DFT results

optB88-vdW run on TaNbN2 (P-3m1, no. 164), neutral V_Nb defect, 36 atoms/cell finished: density of states within about 0.4 eV of the Fermi energy = 0.340 states/eV per atom
HSE06 run on ZnSn4 (C2/c, no. 15), neutral V_Sn defect, 30 atoms/cell finished: density of states within about 0.4 eV of the Fermi energy = 0.408 states/eV per atom
HSE06 run on AgInSeTe (Cc, no. 9), (010) surface, slab thickness = 8.8 Å finished: calculated minimum vertical band gap = 1.812 eV
rVV10 run on SnMoTe4 (P-6m2, no. 187), neutral H_i defect, 24 atoms/cell finished: density of states within about 0.4 eV of the Fermi energy = 0.418 states/eV per atom
PBEsol run on ZrSe3, atomically thin sheet finished: density of states within about 0.4 eV of the Fermi energy = 0.137 states/eV per atom
r2SCAN+D3(BJ) run on Mo3S2Se4 (Cm, no. 8) finished: length of lattice vector a = 12.90 angstrom, lattice constant b = 3.259 angstrom, unit-cell parameter c = 9.877 angstrom, ρ = 6.299 g/cm^3, nearest-neighbor distance averaged over all atoms = 2.456 angstrom, β angle of the conventional unit cell = 122.0 degrees
rVV10 run on Sn3Ge2S2Se8 (P-3m1, no. 164), Cl_S defect, 1-in-6 replacement finished: density of states within about 0.4 eV of the Fermi energy = 0.389 states/eV per atom
TM run on InAl2N3 (Imm2, no. 44) finished: calculated energy gap = 1.7 eV
HSE06 run on La4Rh3 (I-43d, no. 220), neutral Rh_i defect, Rh-rich limit, 28-atom supercell (remark: doubtful: it includes the strain energy of another functional's geometry) finished: E_form = -0.1 eV
r²SCAN run on MgZn2S3 (I-4m2), neutral S interstitial, 30-atom cell, from the pure elements finished: E_form = 1.5 eV
r2SCAN+rVV10 run on Zr2NiS4 (Cm, no. 8), neutral Zr_Ni defect, 35-atom host supercell, chemical potentials taken from the elemental phases finished: E_form = 0.1 eV
HSE06 run on BaAu2GaAl (I-4m2, no. 119), (100) surface, slab thickness = 4.5 Å finished: density of states within about 0.2 eV of the Fermi energy = 0.859 states/eV per atom
r²SCAN run on Rb2CaBr4 (C2/m, no. 12), (010) surface, slab thickness = 10.8 Å finished: CBM depth below vacuum = 1.8 eV
PBEsol run on FeF2 (C2/m, no. 12), (100) surface, slab thickness = 7.7 Å (remark: not the ground state) finished: nearest-neighbor distance averaged over all atoms = 1.986 angstrom, film thickness (nucleus to nucleus) = 7.241 angstrom, min. internuclear distance = 1.942 angstrom
r2SCAN+D3(BJ) run on Al2B4N5As (R3, no. 146), Ge_Al defect (site 2 of 2), 1-in-8 replacement finished: cell spin magnetic moment = 1 Bohr magnetons, largest local magnetic moment (spin contribution) = 0.044 Bohr magnetons
HSE06 run on SrCu3Si2 (P63/mmc, no. 194), (10-10) surface, slab thickness = 3.5 Å (remark: doubtful: it includes the strain energy of another functional's geometry) finished: surface energy per unit area = 1.0 J/m^2